Task: estimate the r2SCAN-L result for Lu3AlO (space group Pm-3m).
Answer: DOS near E_F (about ±0.4 eV) 0.642 states/eV per atom

Task: estimate the GGA-PBEsol result for Sb3TeS (space group P2/c) ((2+2) SL).
Answer: cell volume per atom 28.3 Å^3/atom